Computed values

Task: estimate the DFT-HSE06 result for a neutral Ir vacancy (9-fold site) in Sc5Ir3 (P-1) (32-atom cell).
Answer: DOS near EF (about ±0.4 eV) 0.571 states/eV per atom

Task: estimate the r2SCAN+D3(BJ) result for Sb replacing Se (next to 1 Cu and 1 Nb) in monoclinic KCu2NbSe4 (potassium copper niobium selenide) (Pm) (substituted fraction x = 1/16).
Answer: ΔE_sub 2.4 eV